* tetragonal aluminum gallium antimonide (Al2GaSb3) (I-4m2, No. 119): MACE-MPA-0 (machine-learned potential) cell volume per atom 29.9 Å3/atom
* Ni4SbPAs2 (Pmm2), 1 + 1 superlattice: PBEsol mean nearest-neighbour (NN) distance of antimony for a coordination number of 6 2.536 angstrom